Simulation summary

| Crystal | Symmetry | Case | Method | Remark | Result | experimental value |
|---|---|---|---|---|---|---|
| Au4Al | I4/m, No. 87 | (110) surface, 10.2 Å film | HSE06 | doubtful: it includes the strain energy of another functional's geometry | specific surface energy 0.82 J m⁻² | - |
| AlPt13Pd2 | Amm2, No. 38 | close pair | BEEF-vdW | doubtful: it includes the strain energy of another functional's geometry | pair interaction energy E_int (negative values indicate attraction) 0.122 eV | - |
| ZrNiInSe3 | Cmcm, No. 63 | V_Ni⁰ defect, 36-atom cell, from the pure elements | r2SCAN+rVV10 | - | ΔE_f 0.45 eV | - |
| CrB-type VB | Cmcm, No. 63 | (100) surface, 6.0 Å film | PBEsol | - | computed band gap 0.00 eV | bulk VB (Cmcm): band gap = 0 eV (metallic, no gap) |
| LaAl3O6 | C2/c | (001) surface, 8.2 Å film | MS1 | - | ionization energy 6.05 eV | - |
| Rb3CoH6 | Fm-3m, No. 225 | (110) surface, 8.9 Å film | HSE06 | - | computed band gap 2.72 eV | - |
| Sc3BiTe2 | - | (001)-oriented slab, about 12 Å thick (on the ordered crystal's own axes) | r2SCAN | - | electronic DOS in a window of about ±0.2 eV centered on the Fermi energy 0.798 states/eV per atom | - |
| Hf2TaGe2 | P4/mbm | (101) surface, 9.8 Å film | GAM | doubtful: it includes the strain energy of another functional's geometry | specific surface energy 2.61 J m⁻² | - |
| Al3NiTe4Br4 | P1 | - | LDA | - | total magnetic moment per atom 0.07 μB/atom | - |
| Ta3MoSi2 | Fmm2, No. 42 | (110) surface, 4.3 Å film | LDA | - | E_vac − E_F 4.05 eV | - |
| TiVO4 | P-1, No. 2 | S_O defect (site 3 of 4), 1 in 24 | HISS | doubtful | computed largest energy gap near the Fermi level 3.431 eV | - |
| BiGaO3 | P21/c, No. 14 | Mg_Ga defect, 1 in 8 | HSE06 | - | computed largest energy gap near the Fermi level 3.046 eV; computed energy separation between the highest filled and lowest empty states 1.225 eV; total spin magnetic moment of the cell 1 μ_B; largest local spin magnetic moment μ_spin 0.200 μ_B | - |